{"compound": "Mo (molybdenum)", "space_group": "Im3̄m, #229", "system": "F–vacancy complex, vacancies in equilibrium, under 1 bar each of HF and H2, if no compound forms", "method": "r2SCAN+rVV10 on rescaled r2SCAN geometries", "remark": "not checked against measurements", "log10 of the fluorine solubility (atoms per host atom) at 100 °C": -55.1, "log10 of the fluorine solubility (atoms per host atom) at 400 °C": -32.1, "log10 of the fluorine solubility (atoms per host atom) at 800 °C": -21.3}
{"compound": "Cu (copper)", "space_group": "Fm3̄m, #225", "system": "fluorine interstitial, under 1 bar of F2, if no compound forms", "method": "RPBE on rescaled r2SCAN geometries", "remark": "not checked against measurements", "log10 of the fluorine solubility (atoms per host atom) at 100 °C": -10.1, "log10 of the fluorine solubility (atoms per host atom) at 400 °C": -7.3, "log10 of the fluorine solubility (atoms per host atom) at 800 °C": -6.0}